DFT results

Task: estimate the r²SCAN result for Y₆BiAs₂P₃ [C2/m].
Answer: avg. Im ε_inter for λ from 800 to 2500 nm 7.6

Task: estimate the r²SCAN result for LaPtAl₁₁ [C2/m].
Answer: electron occupation of the 3p subshell per aluminum atom 2.1 and occupied Al 3p band centre relative to E_F -4.35 eV